First-principles data

Task: estimate the SevenNet-l3i5 (machine-learned potential) result for the (100) surface of BaMnP [P4/nmm] (7.5 Å film).
Answer: specific surface energy 0.32 J/m²

Task: estimate the r2SCAN+rVV10 result for the (010) surface of Ni2AlP [P21/c] (8.2 Å film) (remark: doubtful: it includes the strain energy of another functional's geometry).
Answer: specific surface energy 1.80 J/m²

Q: What does r2SCAN+SOC give for In$_2$Pd$_4$La(101) [I4/mmm, No. 139] (film 8.7 angstroms in thickness)?
A: The specific surface energy is 1.10 J/m².

Q: What does r2SCAN+SOC give for AlIrTaLi(110) [F$\bar{4}$3m, No. 216] (film 15.1 angstroms in thickness) (remark: doubtful: it includes the strain energy of another functional's geometry)?
A: The specific surface energy is 2.47 J/m².

Task: estimate the HSE result for the (110) surface of AuIn8 [I4/mmm] (13.9 Å film) (remark: doubtful: it includes the strain energy of another functional's geometry).
Answer: specific surface energy 0.32 J/m²

Q: What does WC give for the (11-20) surface of CoMoP2 [P63/mmc] (8.2 Å film) (remark: doubtful: it includes the strain energy of another functional's geometry)?
A: The specific surface energy is 2.58 J/m².

Task: estimate the MS-PBEl result for GaZnIrTi(110) [F$\bar{4}$3m, No. 216] (film 10.8 angstroms in thickness) (remark: doubtful: it includes the strain energy of another functional's geometry).
Answer: specific surface energy 1.64 J/m²

Q: What does HSE give for CrTl$_2$NaCl$_6$(11$\bar{2}$0) [P$\bar{3}$m1, No. 164] (film 10.3 angstroms in thickness)?
A: The specific surface energy is 0.09 J/m².